First-principles data

With RPBE ΔSCF on r2SCAN+rVV10 geometries, we obtain for a surface Si atom (bonded to 3 Si and 4 Ti, and to O of the adsorbate; level with the adsorbate-free surface's top heavy atom) beside intact adsorbed SO2 on bare C54-TiSi2(001) (coverage 0.64 per nm²) (remark: its lab check passed, but had no case like this; the thin slab distorts; the surface is metastable, as it has a lower form; at best metastable, as a reacted form is lower) an E$_B$(Si 2p3/2) (E$_F$ = 0, calibrated to one experimental line) of 99.84 eV and a Si 2p3/2 BE shift from the substrate signal of 0.76 eV.

With PBEsol ΔSCF on r2SCAN+rVV10 geometries, we obtain for a surface Si atom (bonded to 4 Ni and Si, and to O of the adsorbate; 0.1 Å above the adsorbate-free surface's top heavy atom; one of 2 alike) beside intact adsorbed SO2 on clean NiSi(010) (Pnma setting, b the shortest axis) (coverage 0.89 per nm²) (remark: its lab check passed, but had no case like this; the thin slab distorts; the surface is metastable, as it has a lower form) an E$_B$(Si 2p3/2) (E$_F$ = 0, calibrated to one experimental line) of 100.00 eV and a Si 2p3/2 BE shift from the substrate signal of 0.24 eV.